orthorhombic Ta<sub>6</sub>Mo<sub>5</sub>Pd (Immm)
functional: r2SCAN
Ta 5d partial density of states at the Fermi level per eV per Ta atom: 0.29
Mo 4d partial density of states at the Fermi level per eV per Mo atom: 0.50
Pd 4d partial density of states at the Fermi level per eV per Pd atom: 0.20

tetragonal MgTi<sub>4</sub>Pt<sub>5</sub> (P4/mmm)
functional: r2SCAN
Ti 3d partial density of states at the Fermi level per eV per Ti atom: 0.81
Pt 5d partial density of states at the Fermi level per eV per Pt atom: 0.19

monoclinic Au<sub>3</sub>Sn<sub>2</sub>Sb (C2/c)
functional: r2SCAN
Au 5d partial density of states at the Fermi level per eV per Au atom: 0.097
Sn 5s partial density of states at the Fermi level per eV per Sn atom: 0.066
Sn 5p partial density of states at the Fermi level per eV per Sn atom: 0.53
Sb 5s partial density of states at the Fermi level per eV per Sb atom: 0.034
Sb 5p partial density of states at the Fermi level per eV per Sb atom: 0.50

monoclinic Ba<sub>4</sub>Rh<sub>2</sub>In<sub>3</sub> (C2/m)
functional: r2SCAN
Ba 5d partial density of states at the Fermi level per eV per Ba atom: 0.54
Rh 4d partial density of states at the Fermi level per eV per Rh atom: 0.45
In 5s partial density of states at the Fermi level per eV per In atom: 0.047
In 5p partial density of states at the Fermi level per eV per In atom: 0.46